Simulation summary

* Mo substituting for Ti at the (113) twin boundary in C54 TiSi$_2$, coverage of 1.4 solute atoms per nm², with c the longest axis and a the shortest: r2SCAN + Landauer transport (remark: this method missed its lab check on pure metals' clean boundaries; the solute hardly binds there; the solute's site lies off the boundary plane; may not be converged) added area-specific resistance vs. the undoped boundary 0.25 fΩ m², resistance-area product 1.92 fΩ m², average electron reflection coefficient 53.6 %, Landauer–Büttiker conductance per unit area 0.2789 ×10¹⁵ S/m²
* Zn solute at the fcc Rh Σ3 (111)[1$\bar{1}$0] STGB (coherent twin), substitutional (Rh replaced), solute loading 5.33 atoms per nm²: r2SCAN + Landauer transport (remark: this method missed its lab check on pure metals' clean boundaries; may not be converged) added area-specific resistance vs. the undoped boundary 0.321 fΩ m², resistance-area product 0.394 fΩ m², average electron reflection coefficient 46.7 %, Landauer–Büttiker conductance per unit area 1.183 ×10¹⁵ S/m²
* Si at the fcc Cu Σ13(510)[001] STGB, substitutional (Cu replaced), solute loading 3.07 atoms per nm²: r2SCAN + Landauer transport (remark: this method missed its lab check on pure metals' clean boundaries; may not be converged) added area-specific resistance vs. the undoped boundary 0.151 fΩ m², resistance-area product 0.263 fΩ m², average electron reflection coefficient 22.9 %, Landauer–Büttiker conductance per unit area 0.8708 ×10¹⁵ S/m²
* Mg on the Al site at the Σ11 (113)[1$\bar{1}$0] symmetric tilt GB in L1_2 Al$_3$Sc, with 0.9 solute atoms per square nanometre: LAK + Landauer transport (remark: the same calculation in r2SCAN missed its lab check on pure metals' clean boundaries; may not be converged) added area-specific resistance vs. the undoped boundary -0.030 fΩ m², resistance-area product 1.75 fΩ m², average electron reflection coefficient 49.9 %, Landauer–Büttiker conductance per unit area 0.2860 ×10¹⁵ S/m²
* N-doped Σ5 (001) twist grain boundary of fcc Ir, at interstitial sites, 2.71 atoms nm⁻² of solute: PBEsol + Landauer transport (remark: the same calculation in r2SCAN missed its lab check on pure metals' clean boundaries; may not be converged) added area-specific resistance vs. the undoped boundary -0.041 fΩ m², resistance-area product 0.560 fΩ m², average electron reflection coefficient 53.3 %, Landauer–Büttiker conductance per unit area 0.9517 ×10¹⁵ S/m²
* Si at the Σ5 (210)[001] symmetric tilt grain boundary in fcc Al, substituting for Al, 5.61 solute atoms per nm²: PBEsol + Landauer transport (remark: the same calculation in r2SCAN missed its lab check on pure metals' clean boundaries; the solute changed the boundary's structure; may not be converged) added area-specific resistance vs. the undoped boundary -0.017 fΩ m², resistance-area product 0.369 fΩ m², average electron reflection coefficient 35.6 %, Landauer–Büttiker conductance per unit area 0.9636 ×10¹⁵ S/m²
* B at the Σ3 (110) twist grain boundary in bcc W, interstitial, 2.35 solute atoms per nm²: PBEsol + Landauer transport (remark: the same calculation in r2SCAN missed its lab check on pure metals' clean boundaries; the functionals differ widely on the added resistance; may not be converged) added area-specific resistance vs. the undoped boundary -0.090 fΩ m², resistance-area product 1.26 fΩ m², average electron reflection coefficient 52.8 %, Landauer–Büttiker conductance per unit area 0.4184 ×10¹⁵ S/m²
* Zn substituting for Cu at the Σ5 (310)[001] symmetric tilt grain boundary in θ-CuAl2, with 2.2 solute atoms per square nanometre: PBEsol + Landauer transport (remark: the same calculation in r2SCAN missed its lab check on pure metals' clean boundaries; may include another fault beside the boundary; the solute hardly binds there; the solute's site lies off the boundary plane; may not be converged) added area-specific resistance vs. the undoped boundary 0.039 fΩ m², resistance-area product 0.486 fΩ m², average electron reflection coefficient 31.7 %, Landauer–Büttiker conductance per unit area 0.6528 ×10¹⁵ S/m²
* hcp-Ru (21$\bar{3}$1) twin boundary (solute: Mg), substitutional (Ru replaced), solute loading 1.07 atoms per nm²: PBEsol + Landauer transport (remark: the same calculation in r2SCAN missed its lab check on pure metals' clean boundaries; may not be converged) added area-specific resistance vs. the undoped boundary 0.063 fΩ m², resistance-area product 0.830 fΩ m², average electron reflection coefficient 55.6 %, Landauer–Büttiker conductance per unit area 0.6702 ×10¹⁵ S/m²
* Ag substituting for Al at the Σ3 (111)[1$\bar{1}$0] symmetric tilt grain boundary in CsCl-type NiAl, with 1.76 solute atoms per square nanometre: PBEsol + Landauer transport (remark: the same calculation in r2SCAN missed its lab check on pure metals' clean boundaries; may not be converged) added area-specific resistance vs. the undoped boundary 0.074 fΩ m², resistance-area product 0.753 fΩ m², average electron reflection coefficient 45.0 %, Landauer–Büttiker conductance per unit area 0.5970 ×10¹⁵ S/m²
* F_i at the (111) twin boundary in NiSi (MnP structure), with 0.88 solute atoms per square nanometre: r2SCAN + Landauer transport (remark: this method missed its lab check on pure metals' clean boundaries; may not be converged) added area-specific resistance vs. the undoped boundary 0.12 fΩ m², resistance-area product 1.68 fΩ m², average electron reflection coefficient 50.7 %, Landauer–Büttiker conductance per unit area 0.3019 ×10¹⁵ S/m²
* W occupying Al sites at a symmetric tilt boundary in CsCl-type RuAl (Σ = 5, boundary plane (210), tilt axis [001]), with 2.51 solute atoms per square nanometre: PBEsol + Landauer transport (remark: the same calculation in r2SCAN missed its lab check on pure metals' clean boundaries; the solute hardly binds there; the solute's site lies off the boundary plane; may not be converged) added area-specific resistance vs. the undoped boundary 0.42 fΩ m², resistance-area product 2.12 fΩ m², average electron reflection coefficient 73.9 %, Landauer–Büttiker conductance per unit area 0.3492 ×10¹⁵ S/m²